Q: What does PBEsol on HSE06 geometries give for Al on Hf's site next to Sc on Hf's site in HfO2 [Pca21] (charge -1, spin 1/2, about C1 symmetry, nucleus: Hf with 7 O at 2.03 to 2.29 Å, 2.29 Å from the atom with the most spin) (remark: this charge is never the stable one; the electron may be partly the host's own)?
A: The ∫(ρ↑ − ρ↓) dV over the atom's Voronoi cell is -0.005 electrons.

Task: estimate the HISS result for a lanthanum atom occupying an aluminum lattice site in α-aluminum(III) oxide (spin magnetic moments of 2 and 1 μB in charge states +2 and +1, respectively) (remark: this method missed its lab check).
Answer: double donor level (+/2+) above Ev 0.83 eV and double donor level (+/2+) below Ec 8.61 eV

Q: What does r2SCAN with semicore states give for an O atom (bonded to 4 Zn at 1.93 to 2.26 Å) in amorphous ternary oxide containing gallium and zinc in a mole ratio of 1 to 2 (undefected host, quenched structure no. 4) (remark: such values missed their lab check; a learned potential made the glass)?
A: The ¹⁷O C_Q is 3.83 MHz.

Task: estimate the harmonic transition-state theory on r2SCAN+rVV10//rev-vdW-DF2 result for the reaction H2O* → OH* + H* on Al/Cu-terminated θ-CuAl2(101) (remark: the same calculation in rev-vdW-DF2 missed its lab check on barriers).
Answer: log10(k1/s⁻¹), forward step, T = 200 °C 9.0, log10(k1/s⁻¹), forward step, T = 300 °C 9.7, log10(k1/s⁻¹), forward step, T = 400 °C 10.1, log10 kb (s⁻¹ per site, unit coverages) at 300 °C -0.6 and log10 of the reactive sticking probability at 300 °C -0.5